{"compound": "N3ScTi2", "space_group": "P6_3/mmc", "method": "DFT (r2SCAN)", "average volume per atom [Å^3/atom]": 10.1}